| Crystal | Case | Theory | Remark | Electron-impact TICS at 70 eV [Å²] | Electron-impact TICS at 100 eV [Å²] | Electron-impact TICS at 200 eV [Å²] | Electron-impact TICS at 500 eV [Å²] | Electron-impact TICS at 1000 eV [Å²] |
|---|---|---|---|---|---|---|---|---|
| gaseous GaMe2(Me-amd) | name: (N,N'-dimethylacetamidinato)dimethylgallium | binary-encounter-Bethe (BEB) theory on G0W0 levels//ωB97X-D3(BJ) | not checked against measurements | 25.5 | 24.9 | 20.0 | 12.0 | 7.37 |
| gaseous ScH(NHMe)2 | name: hydridobis(methylamido)scandium | binary-encounter-Bethe (BEB) theory on G0W0 levels//ωB97X-D3(BJ) | not checked against measurements | 16.4 | 15.9 | 12.5 | 7.33 | 4.44 |
| gaseous CuCl(py) | name: chloro(pyridine)copper | binary-encounter-Bethe (BEB) theory on G0W0 levels//ωB97X-D3(BJ) | not checked against measurements | 19.2 | 19.4 | 16.5 | 10.5 | 6.61 |
| gaseous Hf(CH2tBu)Cl3 | name: trichloro(neopentyl)hafnium | binary-encounter-Bethe (BEB) theory on G0W0 levels//ωB97X-D3(BJ) | not checked against measurements | 28.8 | 27.7 | 21.6 | 12.4 | 7.49 |
| gaseous MoF5(NiPr2) | name: (diisopropylamido)pentafluoromolybdenum | binary-encounter-Bethe (BEB) theory on Hartree-Fock orbitals with an ωB97M-V threshold | not checked against measurements | 22.5 | 23.3 | 20.2 | 12.7 | 7.96 |
| gaseous CH3CF2 | name: 1,1-difluoroethyl radical | binary-encounter-Bethe (BEB) theory on G0W0 levels//ωB97X-D3(BJ) | not checked against measurements | 6.62 | 6.89 | 6.04 | 3.84 | 2.41 |
| gaseous RuCl(OH) | name: chloro(hydroxo)ruthenium | binary-encounter-Bethe (BEB) theory on G0W0 levels//ωB97X-D3(BJ) | not checked against measurements | 11.3 | 11.1 | 9.03 | 5.42 | 3.31 |
| gaseous WMe6 | name: hexamethyltungsten | binary-encounter-Bethe (BEB) theory on G0W0 levels//ωB97X-D3(BJ) | not checked against measurements | 27.2 | 26.0 | 20.1 | 11.6 | 6.96 |
| gaseous SbBr | name: antimony monobromide | binary-encounter-Bethe (BEB) theory on G0W0 levels//ωB97X-D3(BJ) | not checked against measurements | 9.39 | 8.50 | 6.08 | 3.30 | 1.93 |
| gaseous TaO2 | name: tantalum dioxide | binary-encounter-Bethe (BEB) theory on G0W0 levels//ωB97X-D3(BJ) | not checked against measurements | 8.37 | 8.30 | 6.87 | 4.19 | 2.58 |
| gaseous As(NH2)(OtBu)2 | name: aminobis(tert-butoxy)arsine | binary-encounter-Bethe (BEB) theory on G0W0 levels//ωB97X-D3(BJ) | not checked against measurements | 33.6 | 32.8 | 26.1 | 15.3 | 9.30 |
| gaseous SbH2(OEt) | name: ethoxodihydridoantimony | binary-encounter-Bethe (BEB) theory on G0W0 levels//ωB97X-D3(BJ) | not checked against measurements | 13.1 | 12.6 | 9.77 | 5.65 | 3.41 |
| gaseous AsCl2(SMe) | name: dichloro(methanethiolato)arsine | binary-encounter-Bethe (BEB) theory on G0W0 levels//ωB97X-D3(BJ) | not checked against measurements | 17.7 | 16.7 | 12.7 | 7.14 | 4.25 |
| gaseous ReS3 | name: rhenium trisulfide | binary-encounter-Bethe (BEB) theory on G0W0 levels//ωB97X-D3(BJ) | not checked against measurements | 16.8 | 15.8 | 11.9 | 6.72 | 4.01 |
| gaseous RuBr2 | name: ruthenium dibromide | binary-encounter-Bethe (BEB) theory on G0W0 levels//ωB97X-D3(BJ) | not checked against measurements | 14.2 | 13.4 | 10.3 | 5.95 | 3.58 |
| gaseous BFBr | name: bromofluoroboron | binary-encounter-Bethe (BEB) theory on G0W0 levels//ωB97X-D3(BJ) | not checked against measurements | 6.82 | 6.63 | 5.29 | 3.14 | 1.91 |
| gaseous MgCl(OiPr) | name: chloro(isopropoxo)magnesium | binary-encounter-Bethe (BEB) theory on G0W0 levels//ωB97X-D3(BJ) | not checked against measurements | 16.7 | 16.1 | 12.7 | 7.35 | 4.43 |
| gaseous SnH2(NH2)2 | name: diamidodihydridotin | binary-encounter-Bethe (BEB) theory on G0W0 levels//ωB97X-D3(BJ) | not checked against measurements | 10.5 | 10.1 | 7.79 | 4.49 | 2.70 |
| gaseous SiBrI3 | name: bromotriiodosilane | binary-encounter-Bethe (BEB) theory on G0W0 levels//ωB97X-D3(BJ) | not checked against measurements | 23.2 | 21.1 | 15.3 | 8.32 | 4.89 |
| gaseous Ta(NtBu)H3 | name: (tert-butylimido)trihydridotantalum | binary-encounter-Bethe (BEB) theory on G0W0 levels//ωB97X-D3(BJ) | not checked against measurements | 20.4 | 19.7 | 15.4 | 8.92 | 5.39 |
| gaseous BHCl | name: chlorohydridoboron | binary-encounter-Bethe (BEB) theory on G0W0 levels//ωB97X-D3(BJ) | not checked against measurements | 5.79 | 5.50 | 4.19 | 2.38 | 1.42 |
| gaseous RhO(OH) | name: hydroxooxorhodium | binary-encounter-Bethe (BEB) theory on G0W0 levels//ωB97X-D3(BJ) | not checked against measurements | 9.32 | 9.42 | 8.02 | 5.01 | 3.12 |
| gaseous Sc(OH)(OEt)2 | name: diethoxo(hydroxo)scandium | binary-encounter-Bethe (BEB) theory on Hartree-Fock orbitals with an ωB97M-V threshold | not checked against measurements | 18.6 | 18.6 | 15.4 | 9.33 | 5.73 |
| gaseous PH2Me | name: methylphosphine | binary-encounter-Bethe (BEB) theory on G0W0 levels//ωB97X-D3(BJ) | not checked against measurements | 7.86 | 7.39 | 5.58 | 3.14 | 1.87 |
| gaseous GaMe2(CH2Ph) | name: (benzyl)dimethylgallium | binary-encounter-Bethe (BEB) theory on G0W0 levels//ωB97X-D3(BJ) | not checked against measurements | 27.0 | 26.1 | 20.6 | 12.3 | 7.52 |
| gaseous Nb(SH)5 | name: pentakis(sulfanyl)niobium | binary-encounter-Bethe (BEB) theory on G0W0 levels//ωB97X-D3(BJ) | not checked against measurements | 26.8 | 25.0 | 18.7 | 10.5 | 6.21 |
| gaseous GeMe(NMe2) | name: (dimethylamido)(methyl)germanium | binary-encounter-Bethe (BEB) theory on G0W0 levels//ωB97X-D3(BJ) | not checked against measurements | 15.9 | 15.2 | 11.7 | 6.70 | 4.02 |
| gaseous SbMe2(NHMe) | name: dimethyl(methylamido)antimony | binary-encounter-Bethe (BEB) theory on G0W0 levels//ωB97X-D3(BJ) | not checked against measurements | 17.4 | 16.5 | 12.7 | 7.25 | 4.35 |
| gaseous SeCl(SH) | name: chloro(sulfanyl)selenium | binary-encounter-Bethe (BEB) theory on G0W0 levels//ωB97X-D3(BJ) | not checked against measurements | 12.0 | 11.2 | 8.35 | 4.65 | 2.76 |
| gaseous PH2(hmds) | name: (bis(trimethylsilyl)amino)phosphine | binary-encounter-Bethe (BEB) theory on G0W0 levels//ωB97X-D3(BJ) | not checked against measurements | 32.9 | 31.4 | 24.1 | 13.8 | 8.26 |
| gaseous TiCpMe3 | name: (cyclopentadienyl)trimethyltitanium | binary-encounter-Bethe (BEB) theory on G0W0 levels//ωB97X-D3(BJ) | not checked against measurements | 26.6 | 25.7 | 20.2 | 11.7 | 7.09 |
| gaseous PbMe4 | name: tetramethyllead | binary-encounter-Bethe (BEB) theory on G0W0 levels//ωB97X-D3(BJ) | not checked against measurements; too low, as an outer core shell is left out | 17.8 | 16.9 | 12.9 | 7.31 | 4.37 |